First-principles data

a-In–Ga–Zn–O with cation ratio In:Ga:Zn = 1:4:1, Ga atom (neighbours O at 1.84, 1.88, 1.94 and 1.94 Å; nearest metal Ga at 3.17 Å; 1.95 Å from the defect) at an O vacancy (charge +2; the missing O was bonded to 2 Ga and 2 Zn; nearest metals Ga at 2.0 Å, Zn at 2.4 Å, Ga at 2.8 Å, Zn at 2.9 Å and Zn at 3.3 Å) by r²SCAN (remark: such values missed their lab check; a learned potential made the glass) -> ⁷¹Ga NMR quadrupolar coupling parameter C_Q 41.9 MHz, EFG asymmetry parameter η 0.17
H_i at the NiAl(110)/w-AlN(000-1) (N-terminated) commensurate interface, 1 solute per 0.93 nm², 8:11 surface unit cell match, twist angle 12.4°, AlN strain 3.7% and -2.7% by PBEsol (remark: not checked against measurements; an idealized interface, with no sites tried inside the AlN) -> E_seg,min (bulk interstitial reference in NiAl, negative = bound) -0.81 eV
amorphous Ga-Zn oxide (Ga:Zn = 1:1), O atom (bonded to 2 Ga and 1 Zn at 1.83 to 1.96 Å), defect-free, quenched sample 8 by r²SCAN with semicore states (remark: such values missed their lab check; a learned potential made the glass; the sign means little, as η is near 1) -> nuclear quadrupole coupling constant C_Q of ¹⁷O 4.71 MHz
bare (010) β-Ga2O3, C atom (bonded to 3 H and Si; C-Si 1.85 Å) of intact adsorbed SiMe2(NMe2)2, adsorbed at an areal density of 0.73/nm² by r²SCAN on r²SCAN+rVV10 geometries (remark: the surface is metastable, as it has a lower form; at best metastable, as a reacted form is lower) -> ground-state Bader charge of C -0.79 e, Bader atomic charge q(C) in the core-hole final state, hole charge counted -1.42 e, Bader electrons gained by the adsorbate upon core-hole creation (overestimates the charge transfer) 0.12
non-crystalline HfO2 layer over a non-crystalline InGaZnO4 underlayer, Hf atom (bonded to 8 O at 1.99 to 2.49 Å; 2.0 Å from the defect's centre; 5.3 Å into the amorphous HfO2 from the interface) at an O vacancy (charge +2; 3.7 Å into the amorphous HfO2 from the interface) in a stack by PBEsol ΔSCF on HSE06 geometries (remark: atoms' shifts narrowly missed their lab check; one small model of the interface; includes a wider rearrangement of the stack; the frozen core made Hf's shifts 21% too large in test molecules) -> EB(Hf 4f, with defect) − EB(Hf 4f, same atom without defect) 0.61 eV, initial-state term of ΔEB(Hf 4f) relative to the same atom in the defect-free model 0.66 eV, core-hole screening contribution to the Hf 4f shift with respect to the same atom in the absence of the defect -0.05 eV
hydroxylated monoclinic-phase HfO2 (-111), OH site density 2.3 per nm² terminal plus 2.3 per nm² bridging, reaction O-H* + O-Hf(NEt2)3* → (O)2Hf(NEt2)2* + HNEt2 (later ligand exchange; following O-H* + Hf(NEt2)4 → O-Hf(NEt2)3* + HNEt2; the grafted Hf is bonded to two O of the surface), surface cell area 1.31 nm² by ωB97M-V//r²SCAN+rVV10 (remark: r2SCAN+rVV10 missed its lab check on barriers; a higher saddle may lie on the way; the path ends above the lowest product, and the step's own rise may be far lower) -> Ea,overall incl. desorption (largest energy increase from any state to a later one) 1.43 eV
amorphous oxide of Ga and Zn in the atomic ratio 1:5, O atom (neighbours Zn at 1.78 Å (which has 3 O), Zn at 1.91 Å (4 O), Zn at 1.91 Å (4 O); 3.05 Å from the defect) at an O vacancy holding one H (charge +1; as H on metal; the missing O was bonded to 1 Ga and 2 Zn; nearest metals Ga at 1.8 Å, Zn at 1.9 Å, Zn at 2.4 Å, Zn at 3.3 Å and Zn at 3.6 Å) by r²SCAN ΔSCF (remark: not checked against measurements; a learned potential made the glass; without the cell's charged background, about 0.2 eV higher per unit of positive charge) -> O 1s core-level binding energy shift relative to the O average in the defect-free film -0.22 eV
InAs in F-43m, in biaxial tension in (111), equal strains in the plane, free along its normal by r²SCAN -> ρv² of the softest acoustic branch as q → 0 (ε_biaxial = 16%) 8.0 GPa
MeNH2 adsorbed on bare monoclinic ZrO2(-111), coverage 0.75 per nm², intact by RPA@PBEsol//r²SCAN+rVV10 (remark: not checked against measurements) -> adsorption energy, negative when adsorption is favourable -1.37 eV
amorphous Ga-Zn oxide (Ga:Zn = 2:1), O atom (neighbours Ga at 1.86 Å (which has 4 O), Ga at 1.89 Å (3 O), Zn at 1.98 Å (4 O); 3.79 Å from the defect) at an O vacancy holding one H (charge 0; as H on metal; the missing O was bonded to 2 Ga and 1 Zn; nearest metals Ga at 1.8 Å, Ga at 1.9 Å, Zn at 3.3 Å, Ga at 3.3 Å and Ga at 3.3 Å) by HSE06 on r²SCAN geometries (remark: not checked against measurements; a learned potential made the glass; the structure isn't a minimum in HSE06; it may ionize in a larger cell; this form is never the stable one in HSE06) -> contact hyperfine parameter for O-17 -99.0 MHz, principal ¹⁷O hyperfine coupling constant of smallest magnitude -88.0 MHz, principal ¹⁷O HFCC (middle in magnitude) -88.0 MHz, ¹⁷O hyperfine principal value (largest in magnitude) -122 MHz
amorphous oxide of In and Zn in the atomic ratio 1:5, Zn atom (bonded to 4 O; 3.75 Å from the defect) at interstitial H (charge +1; as a hydroxyl; nearest metals Zn at 2.4 Å, Zn at 2.4 Å, Zn at 2.6 Å, Zn at 2.6 Å and In at 2.7 Å) by HSE06 on r²SCAN geometries (remark: such values missed their lab check; a learned potential made the glass) -> ⁶⁷Zn NQCC (C_Q) 10.4 MHz
gas-phase abstraction Rh(EtCp)(CO)2 + Cl → Rh(cyclo[C(CHCH3)CHCHCHCH])(CO)2 + HCl by ωB97X-D3(BJ) -> distance between the C and H atoms of the reacting bond in the first reactant 1.10 Å, Mayer bond order (MBO) of the reactive C–H bond in the first reactant 0.94, Hirshfeld charge of Rh in the first reactant 0.21 e, Hirshfeld atomic charge of the carbon at the reaction centre in the first reactant -0.07 e